Computed values

amorphous InGaZnO4 (cooled at 270 K/ps), Ga atom (bonded to 4 O at 1.82 to 1.88 Å), defect-free, quenched sample 8
functional: HSE06 on r2SCAN geometries
remark: such values missed their lab check; a learned potential made the glass
⁷¹Ga C_Q: 14.5 MHz

low-cristobalite SiO2 (101) facet terminated by single silanols at 4.9/nm², O atom (in C3H11HfO6Ti; bonded to H and Hf; one of 2 alike) of the adsorbed product of the step Hf-O-H* + Ti(OMe)4 → Hf-O-Ti(OMe)3* + MeOH (earlier: HfCl4 binds at O-H and loses Cl as HCl, then H2O replaces the grafted group's Cl with OH, releasing HCl (three times)), surface coverage 0.61 nm⁻²
functional: PBEsol ΔSCF on r2SCAN+rVV10 geometries
remark: not checked against measurements; the product may have lower forms
XPS chemical shift of O 1s vs. O bonded to 2 H in H2O(g): -2.46 eV